DFT results

| formula | system | theory | remark | minimum bond length from adsorbed-species nitrogen to surface molybdenum [Å] |
|---|---|---|---|---|
| atomic N coadsorbed with 8.9 preadsorbed Cl atoms per nm² on Mo(110) | 1.12 nm² cell | rev-vdW-DF2 | the layer rearranges into a higher form than its reference, and a lower one may exist | 2.01 |